DFT results

We ran HSE06 on GeSi3C3Sn (P1) and found that its density of states within about 0.4 eV of the Fermi level is 0.096 states/eV per atom.
When nickel on the tantalum site (Ni(Ta)) (site 1 of 2) in 4Hb-tantalum(IV) sulfide (P6_3/mmc) (8.33% Ni-doped) is calculated with r2SCAN+rVV10, the density of states within about 0.4 eV of the Fermi level is 0.377 states/eV per atom, the spin polarisation near the Fermi level is -9.59 % and the largest spin moment on one atom is 1.263 μB.
When a PtAu(10-10) slab (P6_3/mmc) (7.3 Å thick) is calculated with MVS (remark: doubtful), the density of states within about 0.4 eV of the Fermi level is 0.735 states/eV per atom.
We ran r2SCAN+rVV10 on Sn2S3 (C2/m) and found that its density of states within about 0.4 eV of the Fermi level is 0.290 states/eV per atom.
When Co substituting for Cu in Ba2CuO3 (Immm) (1 in 5) is calculated with HSE06, the density of states within about 0.4 eV of the Fermi level is 0.075 states/eV per atom, the spin polarisation near the Fermi level is 100 %, the net spin moment of the cell is 3 μB and the largest spin moment on one atom is 1.879 μB.
When yttrium on the tin site (Y(Sn)) in Cu3Sn (P6_3/mmc) (1/6 substitution) is calculated with r2SCAN, the density of states within about 0.4 eV of the Fermi level is 0.284 states/eV per atom.
We ran r2SCAN on Mn3GeSn2 (P6/mmm) and found that its density of states within about 0.4 eV of the Fermi level is 0.462 states/eV per atom, its spin polarisation near the Fermi level is -20.47 % and its largest spin moment on one atom is 2.836 μB.
When gold on the copper site (Au(Cu)) (5-fold site) in Sr2MnCu3As4 (P-4m2) (6.67% Au-doped) is calculated with PBEsol (remark: not the ground state; doubtful), the density of states within about 0.4 eV of the Fermi level is 0.388 states/eV per atom.
When phosphorus on the carbon site (P(C)) in Mn3ZnC (Pm-3m) (25% P-doped) is calculated with HSE12s, the density of states within about 0.4 eV of the Fermi level is 0.292 states/eV per atom, the spin polarisation near the Fermi level is -42.43 %, the net spin moment of the cell is 47.45 μB and the largest spin moment on one atom is 4.091 μB.
When a neutral Nb vacancy in Hf2TaNbC4 (R-3m) (32-atom cell) is calculated with HSE06, the density of states within about 0.4 eV of the Fermi level is 0.178 states/eV per atom.
We ran PBEsol on Al8GaB15P24 (P3m1) and found that its density of states within about 0.4 eV of the Fermi level is 0.077 states/eV per atom.
We ran r2SCAN on Al substituting for Pb in PbTe3 (P4/nmm) (1 in 8) and found that its density of states within about 0.4 eV of the Fermi level is 0.438 states/eV per atom.
We ran r2SCAN-L on tantalum on the niobium site (Ta(Nb)) (next to 5 Nb and 3 W) in Nb4W3 (R-3m) (1/16 substitution) and found that its density of states within about 0.4 eV of the Fermi level is 0.883 states/eV per atom.
We ran HSE06 on chlorine on the selenium site (Cl(Se)) in NpOSe (P4/nmm) (1/8 substitution) (remark: doubtful) and found that its density of states within about 0.4 eV of the Fermi level is 0.208 states/eV per atom and its spin polarisation near the Fermi level is 98.63 %.
We ran HSE12s on Ce2Cu2In (P4/mbm) (remark: doubtful: the average over energy may be far from the value at the Fermi level itself, and can even change the other way) and found that its density of states within about 0.4 eV of the Fermi level is 1.419 states/eV per atom.
We ran r2SCAN on CaPd3Au2 (R-3m) and found that its density of states within about 0.4 eV of the Fermi level is 0.483 states/eV per atom.
When TaW3S3Se5 (Cm) is calculated with HSE06, the density of states within about 0.4 eV of the Fermi level is 0.231 states/eV per atom.
When the neutral calcium self-interstitial (Ca(i)) in CaAg4P2 (Cmmm) (35-atom supercell) is calculated with LDA, the density of states within about 0.4 eV of the Fermi level is 0.246 states/eV per atom.
When Hf4Zr3Ti3Cu2 (R-3m) is calculated with PBEsol, the density of states within about 0.4 eV of the Fermi level is 1.342 states/eV per atom.
We ran optPBE-vdW on a neutral tin monovacancy (V(Sn)) in tin monotelluride (P-3m1) (36-atom supercell) and found that its density of states within about 0.4 eV of the Fermi level is 0.252 states/eV per atom.
When a neutral germanium monovacancy (V(Ge)) (next to 2 Ge, 1 Ir and 5 Pt) in IrPt3Ge4 (Pm) (32-atom supercell) is calculated with r2SCAN+SOC, the density of states within about 0.4 eV of the Fermi level is 0.266 states/eV per atom.
When Ca6Cu14MgZn2Ag (R3m) is calculated with r2SCAN+rVV10, the density of states within about 0.4 eV of the Fermi level is 0.448 states/eV per atom.
When HfZrSe2Te2 (Cm) is calculated with vdW-DF-cx, the density of states within about 0.4 eV of the Fermi level is 0.250 states/eV per atom.
When TlCr3Se5 (P-1) is calculated with r2SCAN, the density of states within about 0.4 eV of the Fermi level is 0.096 states/eV per atom, the spin polarisation near the Fermi level is 96.03 % and the largest spin moment on one atom is 3.129 μB.